Computed values

With LDA, we obtain for a neutral missing Si atom (next to 1 Ge and 3 Si) in trigonal CGeSi4 (P3m1) (24-atom cell, μi = μi(pure element)) (remark: doubtful: it includes the strain energy of another functional's geometry) a formation energy E_f of 2.2 eV.

With GGA-PBE, we obtain for trigonal Ga3Ni2(0001) surface (P-3m1) (t_film = 14.8 Å) a γ_surf of 1.4 J m-2.

With GGA-PBEsol, we obtain for a neutral Al-on-As antisite defect (site 2 of 2) in tetragonal ordered AlSb0.25As0.75 (P-42m) (+1.5% biaxial strain in the (001) plane, 64-atom supercell) a mean outward NN displacement Δr around the defect of 0.095 Å and a maximum displacement of a host atom from its unrelaxed position of 0.191 Å.

Calculations on monoclinic ordered LuTa0.5Nb0.5O4 (P2) with TPSS (remark: doubtful: it includes the strain energy of another functional's geometry) yield an E_f of -3.2 eV per atom.

Calculations on the (100) surface of Cs2Se3 (Cmc21) (8.1 Å film) with PW91 (remark: doubtful: it includes the strain energy of another functional's geometry) yield a γ_surf of 0.1 J m-2.

With MACE-MPA-0+D3(BJ) (machine-learned potential), we obtain for trigonal AlAs3GaIn (P3m1) an E_f of -0.3 eV per atom.

Calculations on Pt substituting for Co in B20 CoSi (P213) (1 in 16) with LDA (remark: doubtful: it includes the strain energy of another functional's geometry) yield an energy of substitution of 0.8 eV.

Calculations on a Si dopant on a N site (site 1 of 4) in rhombohedral AlB5N6 (R3) (1 out of 24) with GGA-PBEsol yield a lattice parameter a of 4.661 Å, a length of lattice vector c of 13.19 Å, an average nearest-neighbor distance at the 3-coordinate dopant site of 1.842 Å and a volumetric strain based on volume per atom of 4.182 %.

With PET-MAD-S 1.6 (machine-learned potential), we obtain for Sc substituting for Zr in BaZrAg2Sb4 (P4mm) (1 in 4) an energy of substitution of -0.5 eV.

Calculations on orthorhombic MgO4SiZn (Imma) with SevenNet-0 (machine-learned potential) yield an atomic volume of 10 Å³ per atom.

Calculations on a neutral missing O atom (site 2 of 2) in orthorhombic O2Si (Fddd) (36-atom host supercell) with HSE06@PBE yield a theoretical largest energy gap near the Fermi level of 6.705 eV and a theoretical electronic gap between occupied and empty levels of 6.705 eV. Measurements on undoped O2Si (phase not stated) find a band gap of 9.0 eV (indirect).

Calculations on a neutral Mo vacancy (site 2 of 2) in MoN (P63/mmc) (32-atom cell) with GGA-PBE yield a mean outward NN displacement Δr around the defect of 0.006 Å and a maximum displacement of a host atom from its unrelaxed position of 0.093 Å.

With PBE+D3(BJ), we obtain for Si substituting for Bi in a sheet of BiTeI (under +0.75% of biaxial strain in its plane, 8.33% Si) (remark: doubtful) an E_vac − E_VBM of 5.2 eV.

Calculations on the (110) surface of Nb (Im-3m) (11.7 Å film) with GGA-PBE yield a near-Fermi-level density of states (DOS, window half-width ≈ 0.2 eV) of 1.428 states/eV per atom.

With PET-MAD-S 1.6 (machine-learned potential), we obtain for trigonal ordered Cd0.5Hg0.5S(11-20) surface (P3m1) (t_film = 8.3 Å) a γ_surf of 0.3 J m-2.

Calculations on the (100) surface of GaAl4P5 (Imm2) (5.8 Å film) with GGA-PBE yield an E_vac − E_VBM of 5.6 eV.